Relaxed structures from a DFT study of these cases:
- N on O's site with added F near the interface of amorphous Al2O3 on amorphous InGaZnO4
- N on O's site near the interface of amorphous Al2O3 on amorphous InGaZnO4

They can include metastable forms and reference structures, such as a clean host or a free molecule. Learned potentials proposed many of the starting structures, and made any amorphous part.

A periodic cell (Al52FGa20In20NO157Zn20, charge +4), relaxed in r2SCAN:
271
Lattice="11 0 0 0 11 0 0 0 25.6374" pbc="T T T"
Ga 8.289 3.547 0.187
O 0.296 9.731 0.18
O 7.528 9.394 0.276
In 2.505 3.785 0.441
Zn 6.974 0.224 0.679
Zn 3.526 0.501 0.679
O 5.679 7.117 0.739
Ga 5.731 5.183 0.906
In 10.877 5.947 0.898
In 9.409 8.935 0.944
O 8.927 5.101 1.01
O 5.821 3.165 1.12
In 3.535 7.355 1.11
O 1.381 7.513 1.135
O 3.842 5.177 1.444
Zn 10.833 2.613 1.479
O 8.912 2.452 1.63
O 0.311 0.729 1.692
O 2.998 2.117 1.681
O 3.323 9.86 1.745
Zn 1.451 9.47 1.764
O 0.788 4.234 1.962
O 9.753 7.292 2.318
O 6.29 0.547 2.501
O 8.882 10.204 2.594
Ga 6.199 2.372 2.667
O 6.333 5.378 2.733
Zn 8.456 5.635 2.809
O 4.099 7.546 3.142
Ga 10.466 10.924 3.119
Zn 4.442 4.719 3.301
Ga 3.055 2.111 3.472
Zn 9.125 2.659 3.529
O 0.563 9.415 3.539
In 3.813 9.753 3.723
Ga 0.678 4.556 3.76
Ga 10.781 7.659 3.771
O 4.766 2.8 3.865
O 1.112 6.33 3.942
In 6.091 7.159 3.858
O 7.302 2.902 4.044
O 9.847 4.426 4.083
In 7.33 10.642 4.075
O 10.237 1.246 4.413
O 1.802 3.213 4.389
O 5.772 9.27 4.418
O 2.841 0.593 4.527
Zn 2.856 6.891 4.516
O 8.082 6.569 4.571
O 3.827 5.286 5.049
Zn 0.964 1.453 5.373
O 2.939 8.677 5.356
Ga 6.096 2.596 5.508
O 8.638 9.936 5.519
O 10.465 7.817 5.55
Zn 1.043 9.121 5.752
O 6.953 0.969 5.86
In 8.783 4.773 5.858
O 5.882 6.972 5.949
In 2.644 4.109 6.326
In 8.383 7.989 6.259
In 9.359 0.691 6.443
Zn 3.312 0.991 6.548
O 4.468 2.612 6.525
In 4.825 8.628 6.484
O 0.363 10.796 6.532
O 6.905 3.998 6.554
Zn 5.4 5.293 6.589
O 9.498 2.877 6.815
O 1.764 2.268 6.944
O 0.787 4.865 6.945
Zn 0.148 6.642 7.081
O 4.554 10.616 7.057
O 9.097 6.254 7.365
O 1.024 8.274 7.625
O 6.911 8.878 7.576
In 6.6 10.998 7.783
O 4.08 4.8 7.872
In 0.229 3.156 8.225
Ga 0.495 10.048 8.293
O 8.467 0.839 8.382
In 7.866 2.948 8.358
Ga 4.425 2.714 8.464
O 4.181 8.373 8.466
O 6.062 1.895 8.753
O 3.427 1.153 8.866
Ga 3.907 10.286 8.907
Zn 2.331 7.868 8.973
O 9.86 9.499 9.005
O 0.164 0.919 9.052
Zn 9.145 5.874 9.316
O 9.449 3.925 9.368
O 6.792 4.704 9.366
O 2.09 9.909 9.39
In 6.201 8.186 9.465
Ga 3.927 5.411 9.653
O 5.631 10.293 9.723
O 2.301 6.203 9.812
Zn 1.843 0.851 9.986
O 0.97 3.488 10.147
O 4.043 3.578 10.063
O 8.023 7.404 10.223
In 9.624 0.281 10.346
O 5.012 6.713 10.408
O 10.609 6.705 10.416
Ga 9.726 8.286 10.384
Zn 5.993 1.154 10.624
N 6.599 4.276 10.563
O 7.103 3.163 10.774
Ga 2.536 3.211 11.09
F 7.751 0.429 11.156
In 9.956 3.549 11.372
O 10.087 9.595 11.633
O 2.323 1.498 11.711
In 1.279 6.024 11.66
Ga 4.395 7.596 11.937
O 10.328 1.535 12.022
O 3.811 9.43 12.015
Zn 7.702 6.565 12.088
O 2.843 4.6 12.175
O 5.265 1.409 12.36
O 8.411 4.806 12.353
O 0.075 4.655 12.6
O 2.714 7.261 12.563
O 6.037 7.506 12.698
Ga 0.983 1.268 12.948
Zn 4.981 10.604 12.858
Ga 2.283 9.006 13.151
O 8.488 7.91 13.365
Ga 9.941 9.03 13.372
Ga 5.986 2.354 13.727
O 0.562 8.141 13.668
O 1.515 10.678 13.737
Zn 3.609 4.372 13.821
O 7.816 2.466 13.937
O 5.58 4.151 13.939
Al 8.18 4.253 13.99
O 0.957 2.558 14.249
Ga 6.869 8.379 14.152
O 6.3 10.151 14.191
Al 0.276 4.221 14.289
O 1.327 5.601 14.554
O 9.595 10.148 14.786
O 9.645 3.962 14.919
O 3.148 9.066 14.895
In 9.13 1.183 14.983
O 7.535 5.595 15.003
O 3.938 5.832 15.211
Al 0.741 7.17 15.165
O 5.347 1.553 15.338
Al 5.73 5.457 15.286
O 5.681 7.496 15.407
Al 1.996 10.355 15.508
O 3.079 3.46 15.651
Al 3.791 7.572 15.697
Al 6.144 10.989 15.75
O 10.159 7.288 15.92
Al 1.359 2.426 16.074
Al 2.341 5.149 16.075
O 2.282 0.936 16.168
Al 8.53 6.538 16.25
O 8.015 8.369 16.175
O 7.755 0.357 16.336
O 2.085 7.077 16.325
Al 9.768 9.065 16.322
O 0.6 9.528 16.274
O 10.512 1.848 16.424
Al 4.581 2.821 16.406
O 0.688 4.13 16.387
O 5.707 4.208 16.654
Al 9.849 3.573 16.758
O 5.488 9.766 16.822
Al 6.427 8.15 17.022
O 8.028 2.855 17.247
O 8.994 5.11 17.249
O 6.952 6.409 17.43
O 4.16 7.683 17.5
Al 7.241 4.445 17.574
O 2.778 10.129 17.624
O 2.616 5.136 17.849
Al 7.854 1.225 17.875
O 4.288 1.946 17.881
O 1.557 2.442 18.031
Al 4.247 9.36 17.987
Al 1.037 9.548 17.996
Al 2.662 0.99 18.09
Al 2.679 6.863 18.271
O 10.07 9.114 18.283
Al 1.183 4.237 18.529
O 10.337 3.424 18.556
O 6.45 0.532 18.698
Al 10.909 1.726 18.718
O 1.356 7.998 18.693
O 0.869 0.108 18.804
O 9.315 0.807 18.77
O 0.161 5.699 18.838
O 6.771 8.517 18.763
Al 9.475 4.998 19.196
Al 7.266 6.795 19.215
O 7.455 4.728 19.335
Al 10.731 7.368 19.275
O 9.001 6.828 19.37
Al 5.089 1.516 19.458
Al 9.463 10.246 19.585
O 4.579 9.349 19.725
O 3.38 0.832 19.83
O 3.417 6.725 19.926
Al 6.398 9.964 19.857
O 1.905 4.143 20.267
O 5.942 2.803 20.422
O 5.955 6.389 20.365
O 0.481 1.785 20.462
O 8.019 10.169 20.537
Al 0.989 0.071 20.706
Al 6.157 4.613 20.746
Al 4.821 7.725 20.748
O 5.582 0.356 20.94
O 9.765 4.643 20.912
O 2.142 9.706 20.88
Al 2.943 5.404 20.99
O 0.113 7.395 21.006
O 10.485 10.18 20.991
Al 3.789 10.481 20.979
Al 1.337 2.925 21.414
O 6.203 8.764 21.506
O 4.374 4.548 21.647
Al 1.708 8.056 21.73
Al 6.559 1.688 21.76
Al 0.057 5.685 21.789
O 3.619 8.106 22.049
O 1.821 6.159 22.129
Al 7.621 9.561 22.149
O 8.234 2.25 22.183
O 7.192 4.785 22.261
Al 8.874 4.084 22.352
O 0.974 0.337 22.54
O 2.691 2.354 22.484
O 0.424 3.854 22.561
Al 10.626 10.075 22.806
O 3.888 10.863 22.787
Al 4.117 3.316 22.898
O 9.081 8.954 22.951
O 7.091 0.052 23.104
O 5.578 2.316 23.124
O 9.774 5.806 23.073
O 0.809 8.728 23.24
Al 2.451 0.75 23.299
Al 8.559 1.419 23.745
Al 6.597 5.683 23.659
Al 9.266 7.336 23.691
Al 4.157 7.835 23.666
O 5.044 6.371 23.764
Al 5.38 10.767 23.756
O 9.948 0.341 24.15
O 9.304 3.397 24.15
Al 0.082 3.736 24.234
O 7.586 7.079 24.221
O 5.361 9.061 24.27
O 4.033 3.399 24.686
O 2.858 7.971 24.83
O 2.149 0.406 24.967
Al 5.682 2.545 24.996
O 6.688 4.495 25.008
Al 1.064 8.253 24.952
O 7.479 1.855 25.127
O 1.024 4.972 25.069
O 10.285 7.524 25.14
Al 6.529 8.127 25.209
O 5.197 0.72 25.277
O 0.554 2.391 25.282
Al 0.409 0.553 25.421

A periodic cell (Al52FGa20In20NO157Zn20, charge +3, net moment 1 μB), relaxed in r2SCAN:
271
Lattice="11 0 0 0 11 0 0 0 25.6374" pbc="T T T"
Ga 8.313 3.665 0.25
O 7.566 9.455 0.295
O 0.295 9.898 0.287
In 2.547 3.88 0.461
Zn 6.904 0.223 0.712
Zn 3.54 0.522 0.675
O 5.716 7.165 0.699
O 8.987 5.283 0.946
Ga 5.779 5.271 0.974
In 10.954 6.125 1.084
In 3.574 7.503 1.11
In 9.421 9.072 1.091
O 5.914 3.181 1.191
O 1.405 7.69 1.155
O 3.904 5.274 1.422
O 9.043 2.62 1.607
O 3.382 9.807 1.616
O 3.139 2.201 1.654
Zn 10.957 2.861 1.665
O 0.398 0.945 1.764
Zn 1.496 9.611 1.879
O 0.88 4.48 2.178
O 5.928 0.296 2.484
O 9.678 7.471 2.533
Ga 5.886 2.141 2.653
O 8.833 10.462 2.656
O 6.403 5.461 2.833
Zn 8.481 5.716 2.762
O 4.261 7.665 3.108
Ga 10.419 0.243 3.152
Zn 4.436 4.75 3.271
Ga 2.908 2.007 3.442
Zn 8.882 2.802 3.503
In 4.357 9.875 3.483
O 0.49 9.692 3.584
O 1.145 6.753 3.844
O 4.65 2.838 3.912
O 7.149 2.168 4.026
Ga 1.209 4.885 3.966
In 6.125 7.239 4.037
Ga 10.764 7.946 3.981
O 9.369 4.571 4.09
O 3.015 0.361 4.167
O 1.656 2.972 4.325
O 10.043 1.46 4.443
In 7.468 10.9 4.35
O 3.102 5.176 4.58
Zn 2.955 7.151 4.569
O 6.048 9.288 4.609
O 7.88 6.912 5.098
Zn 1.745 10.19 5.088
O 3.178 8.909 5.293
Ga 5.82 2.44 5.527
Zn 0.056 2.65 5.576
O 0.626 4.698 5.841
In 8.447 5.023 5.84
O 5.012 6.803 5.817
O 10.559 7.961 5.786
O 8.827 10.151 5.784
O 6.34 0.746 5.98
In 2.623 3.885 6.217
O 6.699 3.949 6.36
O 4.199 2.509 6.579
Zn 0.21 6.36 6.671
In 8.622 8.24 6.657
In 4.792 8.666 6.67
Zn 5.347 5.274 6.798
O 0.943 10.517 6.821
O 1.416 2.327 7.057
O 9.661 2.471 7.113
In 9.911 0.252 7.166
Zn 2.654 0.792 7.359
O 9.259 6.095 7.431
O 1.668 7.236 7.632
O 4.095 10.436 7.616
O 6.783 8.863 7.711
Ga 0.942 8.91 7.835
In 6.239 0.017 7.91
O 3.797 4.782 7.891
Ga 4.335 2.918 8.441
O 10.127 8.893 8.395
O 8.268 0.365 8.504
In 8.059 2.519 8.53
O 6.026 2.072 8.614
In 0.233 2.912 8.71
N 6.405 5.76 8.719
Zn 3.025 6.522 8.813
O 4.467 7.997 8.979
O 3.107 1.642 9.154
O 10.778 0.921 9.299
O 6.789 4.866 9.331
Zn 9.47 5.675 9.315
O 1.92 9.61 9.277
Ga 3.749 9.697 9.458
O 9.425 3.785 9.559
O 1.578 3.933 9.898
In 6.481 8.489 9.866
O 5.398 10.473 9.948
Zn 1.374 0.183 10.103
O 8.221 7.26 10.129
Ga 9.936 8.145 10.102
O 4.566 3.41 10.287
O 10.86 6.573 10.326
In 9.206 0.247 10.589
Zn 5.868 1.62 10.589
O 7.83 1.872 10.671
Ga 2.752 2.72 10.772
O 3.031 6.308 10.769
F 7.706 9.89 10.941
Ga 4.324 4.932 11.253
O 10.25 9.508 11.293
O 1.878 1.302 11.517
In 1.147 5.352 11.509
O 5.555 6.188 11.551
O 3.353 9.38 11.604
In 9.085 3.101 11.741
Zn 7.579 6.464 11.913
Ga 4.187 7.563 11.85
O 5.809 8.572 12.072
O 10.887 3.801 12.243
Zn 5.068 10.395 12.236
O 5.066 1.288 12.279
O 3.023 4.039 12.268
O 8.027 4.718 12.401
O 9.984 1.116 12.546
Ga 0.821 1.237 12.989
Ga 9.874 8.954 13.04
O 8.304 7.883 13.136
Ga 2.298 9.145 13.219
O 0.589 8.237 13.332
O 3.28 7.435 13.419
O 0.903 5.556 13.632
Ga 5.909 2.035 13.692
O 7.753 2.292 13.769
O 5.747 3.873 13.827
Ga 6.69 8.554 13.791
O 1.464 10.745 13.837
Zn 3.838 4.231 13.991
Al 7.659 4.167 14.035
Al 0.061 4.057 14.051
O 6.297 10.319 14.073
O 0.989 2.541 14.222
O 9.523 9.988 14.511
Al 0.691 6.985 14.575
In 9.195 1.074 14.752
O 9.406 3.97 14.778
O 7.379 5.647 15.01
O 3.118 9.3 15.012
O 5.712 7.68 15.215
O 4.062 5.75 15.333
Al 3.635 7.576 15.27
O 5.316 1.519 15.404
O 10.187 7.243 15.448
Al 1.93 10.458 15.606
O 3.09 3.467 15.705
O 1.954 6.872 15.747
Al 6.159 10.979 15.7
Al 5.767 5.804 15.827
Al 1.305 2.514 16.02
O 0.667 4.29 16
Al 8.643 6.505 15.97
Al 9.834 8.988 15.967
Al 2.367 5.139 16.102
O 7.815 0.331 16.232
O 2.217 1.04 16.248
O 10.463 1.931 16.29
O 8.197 8.264 16.301
O 0.451 9.677 16.339
Al 4.59 2.798 16.451
Al 9.745 3.606 16.622
O 5.716 4.162 16.716
O 5.516 9.785 16.802
Al 6.531 8.271 16.937
O 8.903 5.191 17.148
O 8.032 2.853 17.188
O 3.94 7.696 17.27
O 6.617 6.437 17.367
Al 7.25 4.388 17.589
O 2.708 10.196 17.642
Al 7.884 1.202 17.779
O 2.495 5.23 17.848
Al 4.166 9.335 17.844
O 4.234 1.996 17.941
O 1.487 2.606 18.002
Al 2.589 1.069 18.124
Al 0.957 9.6 18.064
Al 2.732 6.905 18.335
O 10.282 3.526 18.454
O 6.456 0.59 18.632
O 1.368 7.971 18.56
O 10.188 9.12 18.576
O 9.322 0.855 18.742
Al 10.873 1.831 18.723
Al 1.141 4.325 18.659
O 6.774 8.549 18.706
O 0.866 0.237 18.816
O 0.104 5.759 18.886
Al 7.203 6.828 19.148
Al 9.438 5.066 19.216
O 7.458 4.758 19.306
O 8.938 6.85 19.338
Al 10.689 7.46 19.288
Al 5.084 1.546 19.476
O 4.545 9.362 19.624
Al 9.471 10.331 19.654
Al 6.374 10.002 19.787
O 3.31 0.899 19.878
O 3.461 6.749 19.939
O 1.898 4.24 20.336
O 5.954 6.414 20.35
O 0.459 1.937 20.46
O 5.966 2.825 20.453
O 7.982 10.231 20.511
Al 0.988 0.203 20.72
Al 4.841 7.782 20.739
Al 6.154 4.643 20.774
O 5.549 0.374 20.875
O 9.775 4.703 20.937
O 2.075 9.758 20.855
Al 3.756 10.491 20.947
O 0.106 7.483 21.016
Al 2.958 5.486 21.061
O 10.444 10.395 21.081
Al 1.33 3.007 21.491
O 6.199 8.804 21.453
O 4.388 4.599 21.656
Al 6.584 1.669 21.803
Al 0.056 5.784 21.821
Al 1.671 8.17 21.778
O 3.621 8.222 22.024
Al 7.603 9.622 22.127
O 8.258 2.321 22.22
O 1.827 6.278 22.158
O 7.201 4.85 22.282
Al 8.876 4.158 22.372
O 1.012 0.481 22.532
O 2.713 2.462 22.522
O 0.449 3.975 22.634
O 3.877 10.924 22.771
Al 4.16 3.386 22.93
Al 10.622 10.238 22.867
O 7.007 0.106 23.02
O 9.067 9.069 22.984
O 5.608 2.382 23.139
O 9.798 5.924 23.11
Al 2.479 0.851 23.314
O 0.788 8.868 23.29
Al 6.603 5.755 23.683
O 5.042 6.428 23.68
Al 4.155 7.897 23.651
Al 5.363 10.816 23.747
Al 8.68 1.649 23.828
Al 9.29 7.457 23.762
O 10.009 0.503 24.196
O 9.323 3.486 24.174
O 7.594 7.154 24.213
Al 0.098 3.916 24.321
O 5.374 9.113 24.27
O 4.083 3.479 24.712
O 2.848 8.031 24.802
O 2.144 0.535 24.978
Al 5.724 2.606 25.025
Al 1.06 8.403 25.023
O 6.701 4.569 25.058
O 7.508 1.917 25.163
O 1.04 5.124 25.189
O 10.281 7.67 25.233
Al 6.566 8.204 25.215
O 5.208 0.78 25.26
O 0.59 2.576 25.377
Al 0.437 0.728 25.522

A periodic cell (Al52FGa20In20NO157Zn20, charge +1, net moment 1 μB), relaxed in r2SCAN:
271
Lattice="11 0 0 0 11 0 0 0 25.6374" pbc="T T T"
Ga 8.295 3.678 0.335
O 7.571 9.45 0.277
O 0.292 9.907 0.296
In 2.535 3.888 0.47
Zn 6.936 0.221 0.731
Zn 3.549 0.509 0.696
O 5.699 7.152 0.687
Ga 5.777 5.27 1
O 8.934 5.282 1.093
In 10.905 6.133 1.107
In 3.543 7.462 1.119
O 1.379 7.686 1.141
In 9.417 9.082 1.109
O 5.91 3.147 1.2
O 3.897 5.252 1.416
O 3.112 2.197 1.643
O 9.052 2.598 1.648
O 3.351 9.769 1.574
Zn 10.953 2.879 1.717
O 0.373 0.96 1.807
Zn 1.478 9.597 1.901
O 0.883 4.503 2.154
O 5.843 0.239 2.431
O 9.682 7.494 2.55
Ga 5.815 2.081 2.646
O 8.783 10.532 2.577
O 6.363 5.401 2.837
Zn 8.503 5.74 2.982
O 4.236 7.617 3.091
Ga 10.367 0.246 3.178
Zn 4.476 4.694 3.295
Ga 2.824 2.006 3.433
Zn 8.785 2.771 3.538
In 4.285 9.82 3.459
O 0.443 9.708 3.565
O 1.174 6.796 3.781
O 4.588 2.761 3.902
Ga 1.244 4.933 3.931
O 7.103 2.038 3.986
Ga 10.781 7.954 3.994
O 2.93 0.335 4.082
In 6.072 7.145 4.091
O 9.395 4.45 4.197
O 1.563 2.985 4.285
In 7.332 10.839 4.296
O 3.096 5.13 4.526
O 5.989 9.214 4.54
O 10.043 1.39 4.585
Zn 2.977 7.112 4.606
O 7.908 6.743 4.991
Zn 1.698 10.214 5.101
O 3.122 8.931 5.215
Zn 10.898 2.96 5.53
Ga 5.691 2.366 5.552
O 8.772 10.068 5.596
O 0.677 4.835 5.798
O 4.875 6.793 5.814
O 10.563 7.996 5.781
O 6.194 0.652 5.949
In 8.408 4.829 6.004
O 6.473 3.963 6.106
In 2.566 3.893 6.212
O 4.026 2.402 6.573
In 8.606 8.187 6.576
In 4.725 8.708 6.605
In 9.811 0.51 6.675
Zn 0.176 6.409 6.766
O 0.817 10.592 6.768
O 9.349 2.91 6.886
O 1.206 2.375 7.011
Zn 5.353 5.346 6.969
Zn 2.603 0.865 7.311
O 9.288 6.135 7.417
O 6.734 8.828 7.52
O 1.635 7.362 7.626
O 4.034 10.453 7.569
O 3.643 4.745 7.862
Ga 0.837 9.022 7.864
In 6.227 10.992 7.958
O 8.308 0.579 8.155
Ga 4.273 2.941 8.424
O 5.962 2.086 8.536
In 7.965 2.728 8.547
N 6.45 5.758 8.513
O 10.057 8.905 8.464
In 0.299 2.916 8.799
Zn 2.946 6.552 8.791
O 4.414 8.037 8.892
O 7.288 4.843 9.001
O 2.944 1.733 9.114
O 10.777 0.955 9.325
O 1.889 9.695 9.261
Zn 9.277 5.564 9.356
In 6.499 7.753 9.442
Ga 3.732 9.74 9.406
O 9.551 3.659 9.65
O 5.203 10.735 9.947
O 1.631 3.975 9.961
F 7.533 9.617 10.017
In 9.079 0.026 10.116
Zn 1.407 0.296 10.092
Ga 9.956 8.045 10.123
O 10.92 6.501 10.242
O 4.567 3.401 10.279
O 8.335 7.109 10.286
Zn 5.833 1.657 10.558
O 7.846 1.689 10.622
O 3.074 6.354 10.747
Ga 2.781 2.764 10.831
Ga 4.369 4.992 11.155
O 10.024 9.501 11.28
In 1.143 5.361 11.51
O 5.617 6.253 11.473
O 1.942 1.328 11.576
O 3.32 9.364 11.585
In 9.127 2.909 11.754
Ga 4.231 7.619 11.855
Zn 7.643 6.382 12
Zn 5.083 10.424 12.017
O 5.798 8.649 12.163
O 5.098 1.299 12.313
O 10.895 3.773 12.261
O 3.105 4.117 12.271
O 8.058 4.589 12.406
O 10.039 1.126 12.746
Ga 0.865 1.262 13.038
Ga 9.839 8.973 13.049
O 8.301 7.859 13.212
Ga 2.329 9.161 13.216
O 0.59 8.262 13.305
O 3.303 7.44 13.426
O 0.908 5.556 13.639
Ga 5.949 1.974 13.74
O 7.781 2.253 13.844
Ga 6.684 8.608 13.801
O 5.787 3.828 13.915
O 1.518 10.756 13.87
Al 0.078 4.045 14.034
Zn 3.893 4.233 13.99
Al 7.695 4.109 14.057
O 6.467 10.376 14.158
O 1.071 2.581 14.266
Al 0.733 7.005 14.55
O 9.559 9.957 14.56
In 9.253 1.045 14.79
O 9.452 3.969 14.822
O 7.418 5.614 15.033
O 3.152 9.296 15.042
O 4.098 5.754 15.349
Al 3.67 7.576 15.268
O 5.749 7.679 15.255
O 5.369 1.504 15.479
O 10.242 7.232 15.457
Al 1.969 10.462 15.62
O 3.133 3.477 15.74
O 1.984 6.875 15.742
Al 5.802 5.798 15.839
Al 6.251 10.988 15.767
Al 8.7 6.489 15.952
Al 9.879 8.964 15.992
Al 1.357 2.533 16.053
O 0.705 4.301 16.074
Al 2.401 5.148 16.117
O 7.902 0.329 16.321
O 2.249 1.041 16.284
O 10.522 1.938 16.366
O 8.256 8.227 16.36
O 0.494 9.671 16.368
Al 4.633 2.804 16.475
Al 9.803 3.623 16.645
O 5.743 4.17 16.759
O 5.569 9.783 16.84
Al 6.574 8.257 16.95
O 8.074 2.878 17.232
O 8.946 5.21 17.179
O 3.963 7.699 17.297
O 6.636 6.426 17.401
Al 7.285 4.415 17.604
O 2.749 10.205 17.686
Al 7.928 1.233 17.829
O 2.528 5.246 17.87
Al 4.205 9.336 17.854
O 4.266 2.013 17.975
O 1.536 2.615 18.041
Al 2.627 1.078 18.148
Al 0.995 9.61 18.087
Al 2.758 6.917 18.355
O 10.326 3.546 18.485
O 1.395 7.981 18.591
O 10.219 9.134 18.609
O 6.489 0.605 18.663
Al 10.909 1.84 18.712
Al 1.161 4.339 18.659
O 6.798 8.546 18.732
O 0.894 0.244 18.837
O 9.352 0.881 18.802
O 0.131 5.78 18.911
Al 9.467 5.081 19.229
Al 7.227 6.828 19.168
O 7.487 4.768 19.331
Al 10.711 7.476 19.311
O 8.961 6.862 19.377
Al 5.113 1.554 19.5
O 4.569 9.367 19.645
Al 9.494 10.344 19.679
Al 6.396 10.006 19.799
O 3.335 0.911 19.906
O 3.482 6.756 19.963
O 1.9 4.255 20.358
O 5.975 6.417 20.372
O 0.477 1.942 20.473
O 6.001 2.827 20.481
O 8.001 10.234 20.531
Al 1.003 0.215 20.738
Al 6.181 4.646 20.79
Al 4.861 7.787 20.758
O 5.569 0.377 20.896
O 2.09 9.77 20.876
O 9.793 4.714 20.954
O 0.125 7.495 21.041
Al 3.775 10.499 20.963
Al 2.972 5.49 21.075
O 10.462 10.401 21.109
Al 1.331 3.018 21.506
O 6.216 8.804 21.475
O 4.4 4.592 21.658
Al 6.607 1.669 21.837
Al 0.069 5.794 21.834
Al 1.686 8.182 21.801
O 3.633 8.23 22.04
Al 7.611 9.632 22.146
O 1.841 6.279 22.178
O 8.282 2.331 22.26
O 7.217 4.852 22.304
Al 8.899 4.179 22.398
O 2.717 2.475 22.536
O 1.023 0.493 22.551
O 0.434 3.965 22.658
O 3.882 10.935 22.787
Al 4.171 3.39 22.943
Al 10.634 10.256 22.893
O 7 0.104 23.035
O 9.075 9.081 23.002
O 9.798 5.938 23.114
O 5.625 2.398 23.156
Al 2.487 0.865 23.337
O 0.795 8.878 23.308
Al 6.605 5.745 23.707
O 5.041 6.41 23.663
Al 4.156 7.88 23.666
Al 9.283 7.467 23.772
Al 5.364 10.804 23.764
Al 8.711 1.692 23.877
O 10.022 0.524 24.218
O 9.32 3.517 24.227
O 7.59 7.151 24.22
O 5.369 9.1 24.278
Al 0.097 3.917 24.35
O 4.081 3.476 24.719
O 2.839 8 24.799
O 2.144 0.547 24.997
Al 5.723 2.597 25.044
Al 1.056 8.398 25.04
O 6.703 4.568 25.086
O 7.517 1.915 25.192
O 1.015 5.145 25.196
O 10.263 7.676 25.242
Al 6.562 8.198 25.23
O 5.208 0.777 25.262
O 0.589 2.584 25.408
Al 0.443 0.739 25.563
